Simulation summary

Within optB88-vdW, ZrSnS$_{4}$ [#74] is found to have a volume of 24 Å³/atom. The (010) surface of MgCd$_{4}$Se$_{2}$Te$_{3}$ [#8] (8.9 Å thick layer) was studied in PBEsol, where its surface energy equals 0.3 J/m2. A neutral missing tellurium atom (site 2 of 2) in Ga$_{8}$Te$_{2}$Se$_{3}$S$_{3}$ [#1] (relative to the pure elements, supercell of 32 atoms) was studied in HSE06+D3(BJ) (remark: doubtful: it includes the strain energy of another functional's geometry), where its formation energy equals 2.2 eV. rhombohedral HgGeO3 [No. 167] was studied in TM, where its formation energy equals -1.2 eV/atom. A neutral Sr interstitial in SrFeCr2O8 [P-3m1] (36-atom cell, from the pure elements) was studied in r2SCAN (remark: doubtful), where its formation energy equals -5.1 eV. Within PBEsol, a neutral missing scandium atom in Sc$_{2}$Co$_{3}$Pt [#166] (relative to the pure elements, supercell of 24 atoms) is found to have a formation energy of 3.1 eV. AgCu$_{5}$ [#123] was studied in r2SCAN, where its volume equals 12 Å³/atom. A phosphorus-for-oxygen substitution in Na$_{2}$Ba$_{2}$UO$_{2}$S$_{4}$ [#2] (site fraction 1/6) was studied in HSE06, where its computed gap between filled and empty levels equals 1.491 eV, its net spin moment of the cell equals 1 μB and its largest spin moment on one atom equals 1.187 μB.